Calculated properties

Task: estimate the DFT-HSE06 result for an O vacancy near the SiO2/Si(001) interface (model 2) (at a depth of 0.2 Å in amorphous SiO2 from interface 1, 2-fold coordinated by Si) (remark: one site in one model; shallow levels aren't counted).
Answer: charge state of lowest formation energy over the whole Si band gap 0.00 e